Computed values

compound & symmetry & case & method & result \\
\hline
gamma-lithium iron(III) oxide & - & (001) slab, 8.1 Å thick film & GGA-PBEsol & density of states within about 0.2 eV of the Fermi level 0.486 states/eV per atom; spin polarisation near the Fermi level -48.66 %; largest spin moment on one atom 3.498 μB \\
CsScHgF$_6$ & P312 & neutral O interstitial defect, 27-site supercell, all Δμ = 0 relative to the elemental phases & MACE-MPA-0 (machine-learned potential) & formation energy 2.00 eV \\
Mg2NiCu3 & R-3m & Ca substituting for Mg, 1 in 8 & GGA-PBEsol & density of states within about 0.4 eV of the Fermi level 0.399 states/eV per atom \\
RuCo$_5$Ni & R3m & (11-20) slab, 3.8 Å thick film & GGA-PBEsol & surface energy 2.86 J/m² \\